Computed values

Crystal & Case & Method & Remark & Change in adsorption energy from the clean surface (positive if weaker) [eV] \\
\hline
H2O adsorbed on Ir(111) precovered with 1.9 (MeCp) per nm² & 1.61 nm² cell & optB88-vdW//rev-vdW-DF2 & the same calculation in rev-vdW-DF2 missed its lab check on clean surfaces; the clean surface's cell may differ in width; it binds differently on the clean surface & 0.06 \\